Calculated properties

- θ-aluminium oxide (001) in C2/m, 11.0 Å thick film: BLYP (remark: doubtful: it includes the strain energy of another functional's geometry) E_surf 1.46 J/m^2; vs measured: Al2O3 (phase not stated): mean surface energy 0.905 J/m² (polycrystal)
- SbGa2P2As in Imm2, (100) surface, 7.8 Å film: PET-OMAD-S (machine-learned potential) E_surf 0.69 J/m^2
- LuGaO3 (11-20) in R3c, 5.4 Å thick film: MACE-MPA-0+D3(BJ) (machine-learned potential) E_surf 1.45 J/m^2
- nickel diarsenide (111) in Fm-3m, 13.4 Å thick film: DFT (PBEsol) E_surf 0.75 J/m^2
- rock-salt yttrium monobismuthide (001), 9.5 Å thick film: DFT (PBE) E_surf 0.48 J/m^2
- Ti4Al2CN in P-3m1, (10-10) surface, 13.0 Å film: PET-OMat-S (machine-learned potential) E_surf 2.43 J/m^2
- c-boron nitride (110), 9.0 Å thick film: DFT (PBEsol) (remark: doubtful: it includes the strain energy of another functional's geometry) E_surf 3.13 J/m^2
- ZrMoN2 (11-20) in P-6m2, 9.0 Å thick film: BLYP (remark: doubtful: it includes the strain energy of another functional's geometry) E_surf 0.94 J/m^2
- Ga2CO (11-20) in P3m1, 9.9 Å thick film: MACE-MPA-0 (machine-learned potential) E_surf 0.73 J/m^2
- B1 strontium sulphide (001), 12.1 Å thick film: PET-OMAD-S (machine-learned potential) E_surf 0.42 J/m^2
- α-tantalum metal (111), 5.7 Å thick film: DFT-LDA (remark: doubtful: it includes the strain energy of another functional's geometry) E_surf 3.02 J/m^2; vs measured: Ta (bcc, Im-3m): mean surface energy 2.8 J/m²
- PdNiSi2 (100) in Pmn2_1, 10.2 Å thick film: DFT (PBE) (remark: doubtful: it includes the strain energy of another functional's geometry) E_surf 1.55 J/m^2
- zirconium titanate (001) in P2/c, 5.1 Å thick film: DFT (PBEsol) E_surf 1.10 J/m^2
- titania-II (010), 8.4 Å thick film: MACE-MPA-0 (machine-learned potential) E_surf 0.74 J/m^2; vs measured: TiO2 (rutile, P42/mnm): mean surface energy 2.2 J/m² (surface enthalpy)
- palladium diselenide (001) in Pa-3, 12.5 Å thick film: DFT (PBE) E_surf 0.21 J/m^2
- CrTaC2 in R-3m, (10-10) surface, 3.6 Å film: DFT (PBEsol) E_surf 2.69 J/m^2
- cadmium(II) chloride (001) in Pnnm, 3.9 Å thick film: rSCAN (remark: doubtful: it includes the strain energy of another functional's geometry) E_surf 0.16 J/m^2
- orthorhombic platinum monosilicide (100) in Pnma, 11.1 Å thick film: DFT (PBEsol) E_surf 1.75 J/m^2
- Pb2SSe in P4/mmm, (110) surface, 6.0 Å film: PET-OMat-S (machine-learned potential) E_surf 0.09 J/m^2
- WZ indium(III) phosphide (10-10), 10.7 Å thick film: DFT (PBE) (remark: doubtful: it includes the strain energy of another functional's geometry) E_surf 0.50 J/m^2; vs measured: InP (F-43m): surface energy 0.86 J/m² ((110) face, fracture surface energy)
- AlB2P2Sb (11-20) in P3m1, 7.2 Å thick film: SevenNet-0 (machine-learned potential) E_surf 0.49 J/m^2
- CdHgAsI (11-20) in R3m, 9.2 Å thick film: DFT-LDA (remark: doubtful: it includes the strain energy of another functional's geometry) E_surf 0.24 J/m^2
- silicon dioxide (010) in Cc, 13.2 Å thick film: DFT (PBEsol) (remark: doubtful: it includes the strain energy of another functional's geometry) E_surf 1.76 J/m^2; vs measured: SiO2 (amorphous): mean surface energy 0.259 J/m² (296 K, surface enthalpy, dried precipitated silica gel, heat of solution calorimetry)
- beta-germanium(IV) nitride (0001) in P6_3/m, 7.7 Å thick film: PET-OMAD-S+D3(BJ) (machine-learned potential) E_surf 2.41 J/m^2
- CoNiSi4 (11-20) in R-3m, 7.5 Å thick film: DFT-LDA E_surf 1.87 J/m^2
- Cs2BrCl in R-3m, (11-20) surface, 7.5 Å film: MACE-MPA-0 (machine-learned potential) E_surf 0.27 J/m^2
- AgBi2S3Br (010) in P2_1/m, 10.0 Å thick film: SevenNet-l3i5 (machine-learned potential) E_surf 0.27 J/m^2
- Heusler FeCo2Ge (110), 8.0 Å thick film: DFT (PBEsol) E_surf 1.89 J/m^2
- CdZnNBr (11-20) in R3m, 6.9 Å thick film: DFT (PBE) E_surf -0.15 J/m^2
- WMoSi4 (010) in Cmmm, 3.9 Å thick film: PET-MAD-S 1.6 (machine-learned potential) E_surf 2.07 J/m^2
- Zr2NbN3 in P-3m1, (10-10) surface, 11.0 Å film: DFT (PBEsol) E_surf 2.67 J/m^2
- IrSn2 (111) in Fm-3m, 14.7 Å thick film: DFT-LDA (remark: doubtful: it includes the strain energy of another functional's geometry) E_surf 0.96 J/m^2